Simulation summary

Task: estimate the DFT-r2SCAN result for orthorhombic VMoPt4 [Pmmm].
Answer: V 3d electron count per atom (filled states) 3.8, mean energy of the filled vanadium 3d states measured from the Fermi level -2.04 eV, Mo 4d electron count per atom (filled states) 5.2, mean energy of the filled molybdenum 4d states measured from the Fermi level -3.19 eV, Pt 5d electron count per atom (filled states) 8.9 and mean energy of the filled platinum 5d states measured from the Fermi level -3.98 eV

Task: estimate the DFT-r2SCAN result for monoclinic SrCuIrO6 [C2].
Answer: electron effective mass 9.00 m0